| compound | case | method | remark | activation energy of non-dissociative desorption at 250 °C (Arrhenius) [eV] | log10(k_des/s⁻¹) for molecular desorption at 150 °C | log10(k_des/s⁻¹) for molecular desorption at 250 °C | log10(k_des/s⁻¹) for molecular desorption at 350 °C |
|---|---|---|---|---|---|---|---|
| clean (100)-oriented TiN surface | trimethylgallium adsorbed on a full inhibitor layer of aniline (bound by aniline → C6H6N* + ½ H2; 4.5 per nm²), supercell area of 1.78 nm² | transition-state theory on optB88-vdW//r2SCAN+rVV10 | not checked against measurements; with estimated vibrations | 0.44 | 10.9 | 11.9 | 12.6 |